Calculated properties

With DFT (PBEsol), we obtain for GaSe (I4/mmm) a ρ of 6.200 g/cc, an average nearest-neighbor distance of 2.487 angstrom, a cell length a of 3.894 angstrom, a cell length c of 10.51 angstrom and an average of the 6 shortest interatomic distances from the Ga site of 2.679 angstrom. When GaSe (hexagonal, layered) is measured, the density is 5.03 g/cm³.

Calculations on delafossite LaCuO2 (R-3m) (+1.5% (11-20) biaxial strain) with MS1 yield a theoretical minimum vertical band gap of 2.948 eV.

Calculations on Si2CP4 (Aea2) with PET-OMat-S (machine-learned potential) (remark: without LO-TO splitting) yield a maximum zone-center phonon frequency (no LO-TO splitting) of 1286 1/cm.

With DFT (PBEsol), we obtain for YMn3Ga9 (C2/m) an enthalpy of formation of -0.2 eV per atom.

With HSE06 hybrid DFT, we obtain for Ca2Ir4ZnSi3 (P-4m2) a theoretical electronic band gap of 0.0 eV.

With r2SCAN meta-GGA, we obtain for W2Zr3N5 (P-6m2) (at the lattice parameters of W2Mo3N5) a density of electronic states g(E) within roughly 0.2 eV on either side of the Fermi level of 0.207 states/eV per atom.

With DFT (PBEsol), we obtain for GeSi5 (P3m1) (uniaxially strained by +1.2% along [11-20]) an atomic volume of 21 Å^3/atom.

With MACE-MPA-0 (machine-learned potential), we obtain for Lu3PdNi2 (P4/mmm) an atomic volume of 19 Å^3/atom.